DFT results

Within r²SCAN+rVV10, polar orthorhombic (Pca21) ZrO2 with Ge on 3.12% of the cation sites and Ce on 3.12% of the cation sites (stress-free, one quasi-random Zr30GeCeO64 cell, uniform polarization reversal through the tetragonal structure) is found to have a mean travel of the anions relative to the cations of 0.516 Å and an effective charge of an anion over its travel of -1.95 e.

Within r²SCAN+rVV10, a (0001) slab in vacuum with 6 cation layers cleaved from bulk wurtzite ZnO (space group P6_3mc) (2×2 cell, with 1 × (Cl⁻ added on the positive face and H⁺ added on the negative face) per 36 Å² cell) (remark: not checked against measurements; unsure, as the film's gap is nearly or fully closed in r2SCAN+rVV10; rough) is found to have an energy of a triplet state above the singlet of 2.0 eV.

Within LC-ωPBE-D3(BJ)/SMD//B3LYP-D4 with no outer waters, the aqueous conversion of [Hf(H2P2O7)(OH)2(H2O)4] (capped trigonal prismatic, singlet, ligand bound by 1 phosphoryl O, protonated at phosphoryl O ×2) to [Hf(HP2O7)(OH)(H2O)3] (pentagonal bipyramidal, singlet, ligand bound by 3 phosphoryl O, protonated at phosphoryl O) (balanced by liquid water; ligand, in any protonation state: pyrophosphate) (remark: not checked against measurements) is found to have a standard Gibbs energy change at 25 °C of -23.3 kJ/mol.

Within LAK ΔSCF on r²SCAN geometries, an O atom (neighbours Ga at 1.86 Å (which has 5 O), Ga at 1.86 Å (4 O), Ga at 1.89 Å (5 O)) in amorphous Ga2O3 (defect-free, quenched sample 8) (remark: not checked against measurements; a learned potential made the glass) is found to have a core-level O 1s binding-energy shift (relative to its element's mean in the defect-free film) of -0.19 eV.

A C atom (bonded to H and 2 C, and to Ru of the surface; C-C 1.44 to 1.45 Å, C-surface Ru 2.40 Å) of intact adsorbed CpH on 0.25 ML O(hcp)/Ru(0001)-(2×2) (coverage 0.99 per nm²) was studied in r²SCAN ΔSCF on r²SCAN+rVV10 geometries (remark: not checked against measurements; a bond of the surface opens), where its core-level C 1s binding-energy shift (relative to C bonded to H and 2 C in gaseous CpH, 1.35 and 1.46 Å from its heavy neighbours, after adding the adsorbate-free surface's work function) equals -0.80 eV, its initial-state part of the C 1s shift (relative to C bonded to H and 2 C in gaseous CpH, 1.35 and 1.46 Å from its heavy neighbours, after adding the adsorbate-free surface's work function) equals 2.39 eV and its final-state (screening) part of the C 1s shift (relative to C bonded to H and 2 C in gaseous CpH, 1.35 and 1.46 Å from its heavy neighbours, after adding the adsorbate-free surface's work function) equals -3.19 eV.

Within ωB97M-V/C-PCM//B3LYP-D4, Zr–O bond cleavage in Zr(OH)F2-OZr(OH)3 (a cluster model of ZrO2) by F⁻ in aqueous solution (3 further explicit waters, etchant at 1 mol/L, a path on which the metal first binds the new group) (remark: this method missed its lab check; includes the metal's uptake of water; the metal may hold too few waters; forms with a further bridge, which can be much lower, were left out) is found to have a Gibbs energy of the reactant complex relative to the separated reactants (25 °C) of -120.3 kJ/mol, a Gibbs energy of the first transition state relative to the separated reactants (Zr-F forms and H transfer, 25 °C) of -114.0 kJ/mol, a Gibbs energy of the first intermediate relative to the separated reactants (with the bond whole and a new group other than water on the metal, 25 °C) of -190.9 kJ/mol, a Gibbs energy of the second transition state relative to the separated reactants (H transfer, 25 °C) of -149.2 kJ/mol, a Gibbs energy of the second intermediate relative to the separated reactants (with the bond whole and a new group other than water on the metal, 25 °C) of -209.5 kJ/mol and a Gibbs energy of the third transition state relative to the separated reactants (Zr-O breaks, 25 °C) of -129.9 kJ/mol.

the reaction Al(N(CH3)2)3* → Al(N(CH3)2)2* + N(CH3)2* on Al/Ni-terminated NiAl(110) precovered with 1.2 iPr-dad per nm² (1.64 nm² cell, iPr-dad: 1,4-diisopropyl-1,4-diazabutadiene) was studied in harmonic transition-state theory on optB88-vdW//rev-vdW-DF2 (remark: the same calculation in rev-vdW-DF2 missed its lab check on clean surfaces' barriers; any barrier to entering the layer is left out; may be too fast, as any rise to the separated fragments isn't counted), where its log10 of the reaction probability per collision from the gas (300 °C, if the layer doesn't block it) equals 0.0.

Na on Sn's site next to interstitial H in alpha-SnO [P4/nmm] (charge 0) was studied in DFT-r2SCAN, where its Bader charge of Sn (one atom 4.3 Å from the defect's centre) equals 1.32 e, its Bader charge of Sn (mean over 2 atoms 4.6 Å from the defect's centre) equals 1.31 e and its Bader charge of O (one atom 4.6 Å from the defect's centre) equals -1.32 e.